First-principles data

HSE06 gives tin on the gallium site paired with cadmium on the gallium site (Sn_Ga–Cd_Ga) in gallium mononitride (GaN) (charge +1, spin 1/2, about Cs symmetry, nucleus: Sn with 4 N at 2.02 to 2.05 Å, part of the defect, 5.2 Å from the atom with the most spin) (remark: the isotropic part lacks core polarization) a smallest-magnitude ¹¹⁹Sn A-tensor principal component of 27.1 MHz, a principal ¹¹⁹Sn hyperfine coupling constant of intermediate magnitude of 38.1 MHz and an A(¹¹⁹Sn) principal value (largest in magnitude) of 38.1 MHz.
HSE06 predicts that N on O's site next to N on O's site in rutile SnO2 (space group P42/mnm) (charge +2, spin 1, about C1 symmetry, nucleus: Sn with 4 O at 1.94 to 2.08 Å and 2 N at 2.12 to 2.41 Å, 2.12 Å from the atom with the most spin) (remark: the isotropic part lacks core polarization) has a smallest-magnitude ¹¹⁹Sn A-tensor principal component of -89.7 MHz, a principal ¹¹⁹Sn hyperfine coupling constant of intermediate magnitude of -104 MHz and an A(¹¹⁹Sn) principal value (largest in magnitude) of -171 MHz.